bilayer of CdI$_2$-prototype ZnBr$_2$ with antiparallel layers sliding from the AbC AcB to the AbC BaC stacking, registry given bottom first, anions in caps / r2SCAN+rVV10 (remark: not checked against measurements; rough, as the fitted sliding curve is poor) / interlayer sliding barrier: 10.94 meV per unit cell / E$_{barrier}$/A for interlayer sliding: 0.911 meV/Å^2
a parallel bilayer of MoSi2N4 sliding from AbBcBbA BcCaCcB to AbBcBbA CaAbAaC stacking, under a vertical pressure of 2 GPa, sites lettered from the bottom, anions in capitals / optB86b-vdW (remark: not checked against measurements; this method probably binds layers somewhat too strongly) / interlayer sliding barrier: 18.64 meV per unit cell / E$_{barrier}$/A for interlayer sliding: 2.554 meV/Å^2
antiparallel bilayer of CdI2-type ZnBr2 on ZrS2 sliding from AbC AcB to AbC BaC stacking, stacking order: bottom → top, anions: uppercase, in-plane lattices: strained to match / r2SCAN+rVV10 (remark: not checked against measurements) / sliding energy barrier from AbC AcB stacking: 16.35 meV per unit cell / area-normalized sliding barrier from AbC AcB stacking: 1.383 meV/Å^2 / sliding energy barrier from AbC BaC stacking: 7.07 meV per unit cell